When a (001)-oriented rock-salt baria surface (Fm3̄m, cubic) (slab thickness = 11.0 Å) is calculated with PBEsol, the E_surf is 0.3 J/m^2. When Si₃C (P4̄m2, tetragonal) is calculated with GFN1-xTB (tight binding), the cell volume per atom is 16 Å3/atom. We ran r2SCAN on a gallium-for-silicon substitution in willemite-II trisilicon tetranitride (I4̄3d, cubic) (1 out of 12) and found that its ΔE_sub is 3.2 eV. We ran PET-OMAD-S (machine-learned potential) on a hafnium-for-sodium substitution in NaPd₃O₄ (Pm3̄n, cubic) (1 out of 4) and found that its ΔE_sub is -6.0 eV. We ran PET-OMAD-S (machine-learned potential) on In substituting for Sn in SnSi3 (R-3m) (1 in 8) and found that its ΔE_sub is 0.4 eV. When a (101)-oriented palladium monosilicide surface (P4/nmm, tetragonal) (slab thickness = 11.3 Å) is calculated with LDA, the work function Φ is 4.9 eV. We ran HSE06+D3(BJ) on a nanosheet of diantimony triselenide (Pnma, orthorhombic) (1-layer) and found that its EA is 4.2 eV. When Sb2Se3 (Pnma) is measured, the electron affinity is 4.15 eV. When ordered Sc₀.₂₅In₀.₂₅Ga₀.₂₅Al₀.₂₅N (Pm, monoclinic) is calculated with HSE06, the calculated electronic band gap is 3.0 eV.